Calculated properties

According to DFT (PBEsol), the Cu_Mn defect in rhombohedral MnFe4 (R-3m) (1 of 7 replaced) has an electronic DOS in a window of about ±0.4 eV centered on the Fermi energy of 1.124 states/eV per atom, a degree of spin polarisation around EF of 35.91 %, a total spin magnetic moment of the cell of 63.03 μ_B and a highest spin moment of any atom of 2.134 μ_B.
At the rSCAN level, cubic La4Ge3 (I-43d) (remark: doubtful) shows an electronic DOS in a window of about ±0.4 eV centered on the Fermi energy of 0.410 states/eV per atom.
According to HISS, hexagonal Nb2Mn3Pd (P63/mmc) has an electronic DOS in a window of about ±0.4 eV centered on the Fermi energy of 0.685 states/eV per atom.
According to DFT (PBEsol), W substituting for Cr in ScCrO4 (I41/amd) (1 in 6) has an electronic DOS in a window of about ±0.4 eV centered on the Fermi energy of 0.339 states/eV per atom, a degree of spin polarisation around EF of 92.70 %, a total spin magnetic moment of the cell of 5.998 μ_B and a highest spin moment of any atom of 1.037 μ_B.
According to r2SCAN meta-GGA, monoclinic GeAs2 (C2/m) has an electronic DOS in a window of about ±0.4 eV centered on the Fermi energy of 0.406 states/eV per atom and an alloy formation energy referenced to the R-3m phases of germanium and arsenic of -35.83 meV per atom.
According to HSE06 hybrid DFT, hexagonal TiMo3Te8 (P-6m2) has an electronic DOS in a window of about ±0.4 eV centered on the Fermi energy of 0.119 states/eV per atom.
At the DFT-LDA level, the Pb_Mg defect in tetragonal MgZr2In (P4/mmm) (1 of 8 replaced) shows an electronic DOS in a window of about ±0.4 eV centered on the Fermi energy of 0.837 states/eV per atom.
According to HSE06 hybrid DFT, the Li_Ni defect in cubic V6PtNi (Pm-3) (1 of 4 replaced) has an electronic DOS in a window of about ±0.4 eV centered on the Fermi energy of 0.740 states/eV per atom.